Calculated properties

Au2Rb2Se4Th in C2/m, #12
functional: r2SCAN+rVV10
heat of formation: -1.2 eV/atom

Ge2La6NiS14 in P3, #143
functional: r²SCAN
net magnetic moment μ: 0.1 μ_B/atom

Fe2MgMn2O16P4 in Pm, #6
functional: r2SCAN+U
density-of-states mass of conduction electrons: 3.1 mₑ
effective density of states at the conduction band edge at room temperature: 1.3e+20 cm⁻³
energy separation to the next conduction band of the same spin: 0.44 eV
effective mass of holes: 7.9 mₑ
valence band DOS mass: 8.3 mₑ
effective valence band density of states (300 K): 6e+20 cm⁻³

Pd12Sb3Sn in P4/mmm, #123
functional: r²SCAN
DOS at EF: 0.64 per eV per atom